Relaxed structures from a DFT study of the reaction CH3CH(CH3)OH* → CH3C(CH3)OH* + H* on Mo(110) precovered with 10.7 F per nm²

They can include metastable forms and reference structures, such as a clean host or a free molecule. Learned potentials proposed many of the starting structures, and made any amorphous part.

A slab (F12Mo64), relaxed in rev-vdW-DF2 with the first 32 atoms held:
76
Lattice="10.9074 0 0 -3.6358 10.2836 0 0 0 25" pbc="T T F"
Mo 0 0 6
Mo 2.727 0 6
Mo 5.454 0 6
Mo 8.181 0 6
Mo -0.909 2.571 6
Mo 1.818 2.571 6
Mo 4.545 2.571 6
Mo 7.272 2.571 6
Mo -1.818 5.142 6
Mo 0.909 5.142 6
Mo 3.636 5.142 6
Mo 6.363 5.142 6
Mo -2.727 7.713 6
Mo 0 7.713 6
Mo 2.727 7.713 6
Mo 5.454 7.713 6
Mo 0.909 1.285 8.226
Mo 3.636 1.285 8.226
Mo 6.363 1.285 8.226
Mo 9.089 1.285 8.226
Mo 0 3.856 8.226
Mo 2.727 3.856 8.226
Mo 5.454 3.856 8.226
Mo 8.181 3.856 8.226
Mo -0.909 6.427 8.226
Mo 1.818 6.427 8.226
Mo 4.545 6.427 8.226
Mo 7.272 6.427 8.226
Mo -1.818 8.998 8.226
Mo 0.909 8.998 8.226
Mo 3.636 8.998 8.226
Mo 6.363 8.998 8.226
Mo 9.992 2.558 10.444
Mo -1.811 5.135 10.406
Mo 3.651 5.138 10.415
Mo -3.616 10.264 10.418
Mo 1.837 10.267 10.429
Mo 2.738 0 10.47
Mo 1.838 2.565 10.481
Mo 4.559 2.556 10.469
Mo 7.281 2.569 10.497
Mo 0.917 5.13 10.492
Mo 6.376 5.135 10.486
Mo -2.727 7.711 10.485
Mo -0.001 7.709 10.496
Mo 2.726 7.691 10.492
Mo 5.454 7.712 10.496
Mo 4.545 10.27 10.484
Mo 9.322 1.2 12.625
Mo 0.92 1.302 12.603
Mo -0.022 3.933 12.575
Mo 2.82 3.854 12.631
Mo 5.426 3.887 12.621
Mo 7.438 6.248 12.596
Mo 0.908 9 12.627
Mo 3.847 1.139 12.663
Mo 6.34 1.22 12.683
Mo 8.294 3.78 12.689
Mo 2.04 6.277 12.662
Mo -0.963 6.425 12.663
Mo 4.552 6.401 12.662
Mo -1.863 8.945 12.693
Mo 3.69 9.064 12.693
Mo 6.374 9.072 12.706
F 6.65 2.934 14.041
F 1.222 2.993 14.015
F 2.204 0.494 14.069
F 0.336 5.567 14.1
F 5.856 5.603 14.131
F 2.107 8.032 14.082
F -0.535 8.094 14.099
F 4.943 8.071 14.092
F 9.103 2.545 14.248
F 3.891 2.855 14.155
F 7.081 0.159 14.307
F 7.654 8.732 14.306
